near-interface N_O plus F in an a-HfO2/a-In2O3 stack, at a depth of 2.3 Å in amorphous In2O3 from interface 1 | r²SCAN (remark: one site in one model; one charge is only metastable; the glass itself may hold the carrier; includes a wider rearrangement of the stack; its depth differs with its charge; the same calculation in HSE06 missed its lab check) | transition level above valence band of amorphous In2O3 (+5/+4): -0.30 eV